{"formula": "MnCo₂NiB₄", "sg": "Pm", "xc": "r2SCAN", "magnetic moment [μB per atom]": 0.14}
{"formula": "WVS2Se2", "sg": "P3m1", "case": "+1% biaxial strain in the (0001) plane", "xc": "PBE+rVV10L", "magnetic moment [μB per atom]": 0.14}
{"formula": "Rb₂Mn₂CoO₄", "sg": "C2/c", "xc": "PBE+U", "magnetic moment [μB per atom]": 0.00}
{"formula": "L21 Cu₂CoSn", "xc": "r2SCAN", "remark": "doubtful", "magnetic moment [μB per atom]": 0.37}
{"formula": "Mn₃Ni₉Ga₄", "sg": "P4/mmm", "case": "-1.6% (001) biaxial strain", "xc": "PBE", "magnetic moment [μB per atom]": 0.83}
{"formula": "FeTe", "sg": "P6₃/mmc", "xc": "LAK", "magnetic moment [μB per atom]": 1.58}
{"formula": "MoVTe₄", "sg": "P6̄m2", "case": "+1.5% (0001) biaxial strain", "xc": "r2SCAN", "magnetic moment [μB per atom]": 0.17}
{"formula": "MnWO5", "sg": "P4/n", "xc": "PBE+U", "magnetic moment [μB per atom]": 0.43}
{"formula": "BaSrLaRuO₆", "sg": "R3", "case": "-4.5% (0001) biaxial strain", "xc": "PBE", "magnetic moment [μB per atom]": 0.30}
{"formula": "Y₂CoAg", "sg": "P4/mmm", "xc": "PBEsol", "magnetic moment [μB per atom]": 0.11}
{"formula": "SrTi₂B₂O₇", "sg": "R32", "case": "+3% strain along the [112̄0] axis, no transverse cell relaxation", "xc": "PBEsol", "magnetic moment [μB per atom]": 0.17}
{"formula": "Cu₄Co₆SO₁₂", "sg": "Fmm2", "xc": "PBE+U", "magnetic moment [μB per atom]": 0.00}
{"formula": "ScCo₆InN₂", "sg": "P4/mmm", "case": "-1% (001) biaxial strain", "xc": "PBEsol", "magnetic moment [μB per atom]": 0.51}
{"formula": "Au₃Ni", "sg": "Pm3̄m", "case": "at the lattice parameters of Pt₃Ni", "xc": "PBE", "remark": "doubtful", "magnetic moment [μB per atom]": 0.00}
{"formula": "MnCoF₄", "sg": "Cmm2", "case": "+1.6% strain along the [010] axis, no transverse cell relaxation", "xc": "PBE", "magnetic moment [μB per atom]": 0.00}
{"formula": "Ca₂Mn₂N", "sg": "P4/mmm", "case": "-1% (001) biaxial strain", "xc": "PBEsol", "magnetic moment [μB per atom]": 0.00}